Simulation summary

zirconium disilicide (ZrSi2) in Cmcm, No. 63, diffusion of interstitial Mg, cell edges c, a, b in order of increasing length; r²SCAN; net Bader charge of the Mg atom in the transition state: 1.52 e; local magnetic moment on Mg in the transition state: 0 μ_B; V_rel (saddle point): 23.7 Å3; closest Mg-Si contact in the saddle-point configuration: 2.35 angstrom; closest Mg-Zr contact in the saddle-point configuration: 2.80 angstrom